{"compound": "GeRuO4", "space_group": "Cmmm", "system": "temperature: 300", "method": "r²SCAN", "proportion of heat-carrying phonon scattering due to four-phonon interactions in an r2SCAN BTE calculation at 300 K [%]": 2.8, "phonon mean-free-path at a normalised accumulated thermal conductivity of 0.5 at 300 K (Peierls–Boltzmann equation, r²SCAN) [nm]": 87.9, "relative increase in r²SCAN κ_lat at T = 300 K on removing phonon-isotope scattering [%]": 5.8}
{"compound": "CrWO4", "space_group": "C2/m", "system": "temperature: 300", "method": "r²SCAN", "proportion of heat-carrying phonon scattering due to four-phonon interactions in an r2SCAN BTE calculation at 300 K [%]": 2.7, "phonon mean-free-path at a normalised accumulated thermal conductivity of 0.5 at 300 K (Peierls–Boltzmann equation, r²SCAN) [nm]": 78.2}
{"compound": "CaGd2ThAs4", "space_group": "R-3m", "system": "temperature: 300", "method": "r2SCAN+rVV10", "proportion of heat-carrying phonon scattering due to four-phonon interactions in an r2SCAN BTE calculation at 300 K [%]": 5.5, "phonon mean-free-path at a normalised accumulated thermal conductivity of 0.5 at 300 K (Peierls–Boltzmann equation, r²SCAN) [nm]": 50.8}
{"compound": "AgIn3Sb2Te2", "space_group": "P-4m2", "system": "temperature: 300", "method": "r2SCAN+rVV10", "proportion of heat-carrying phonon scattering due to four-phonon interactions in an r2SCAN BTE calculation at 300 K [%]": 31.0, "phonon mean-free-path at a normalised accumulated thermal conductivity of 0.5 at 300 K (Peierls–Boltzmann equation, r²SCAN) [nm]": 35.5}
{"compound": "Gd2Si2O7", "space_group": "C2/m", "system": "temperature: 300", "method": "r²SCAN", "proportion of heat-carrying phonon scattering due to four-phonon interactions in an r2SCAN BTE calculation at 300 K [%]": 16.3, "phonon mean-free-path at a normalised accumulated thermal conductivity of 0.5 at 300 K (Peierls–Boltzmann equation, r²SCAN) [nm]": 32.0}
{"compound": "TlAg2Ga3Al4S12", "space_group": "P2_1", "system": "temperature: 300", "method": "r²SCAN", "proportion of heat-carrying phonon scattering due to four-phonon interactions in an r2SCAN BTE calculation at 300 K [%]": 16.0, "phonon mean-free-path at a normalised accumulated thermal conductivity of 0.5 at 300 K (Peierls–Boltzmann equation, r²SCAN) [nm]": 12.4}
{"compound": "Zn3As2Se6", "space_group": "I-43m", "system": "temperature: 300", "method": "r²SCAN", "proportion of heat-carrying phonon scattering due to four-phonon interactions in an r2SCAN BTE calculation at 300 K [%]": 8.0}
{"compound": "alpha-NiS", "system": "temperature: 300", "method": "r²SCAN", "proportion of heat-carrying phonon scattering due to four-phonon interactions in an r2SCAN BTE calculation at 300 K [%]": 7.0, "phonon mean-free-path at a normalised accumulated thermal conductivity of 0.5 at 300 K (Peierls–Boltzmann equation, r²SCAN) [nm]": 12.1, "relative increase in r²SCAN κ_lat at T = 300 K on removing phonon-isotope scattering [%]": 1.9}
{"compound": "Au2In2Mo9Se11", "space_group": "C2/c", "system": "temperature: 300", "method": "r²SCAN", "proportion of heat-carrying phonon scattering due to four-phonon interactions in an r2SCAN BTE calculation at 300 K [%]": 23.8, "phonon mean-free-path at a normalised accumulated thermal conductivity of 0.5 at 300 K (Peierls–Boltzmann equation, r²SCAN) [nm]": 1.1}
{"compound": "CsMoBr4", "space_group": "P2_1/c", "system": "temperature: 300", "method": "r²SCAN", "proportion of heat-carrying phonon scattering due to four-phonon interactions in an r2SCAN BTE calculation at 300 K [%]": 21.3, "phonon mean-free-path at a normalised accumulated thermal conductivity of 0.5 at 300 K (Peierls–Boltzmann equation, r²SCAN) [nm]": 3.3}
{"compound": "SrLu3GaSiO9", "space_group": "P2_1/c", "system": "temperature: 300", "method": "r²SCAN", "proportion of heat-carrying phonon scattering due to four-phonon interactions in an r2SCAN BTE calculation at 300 K [%]": 16.0, "phonon mean-free-path at a normalised accumulated thermal conductivity of 0.5 at 300 K (Peierls–Boltzmann equation, r²SCAN) [nm]": 32.9}
{"compound": "Mg3VS4", "space_group": "I4/mmm", "system": "temperature: 300, grain: 20", "method": "r2SCAN+rVV10", "proportion of heat-carrying phonon scattering due to four-phonon interactions in an r2SCAN BTE calculation at 300 K [%]": 12.7, "phonon mean-free-path at a normalised accumulated thermal conductivity of 0.5 at 300 K (Peierls–Boltzmann equation, r²SCAN) [nm]": 82.0}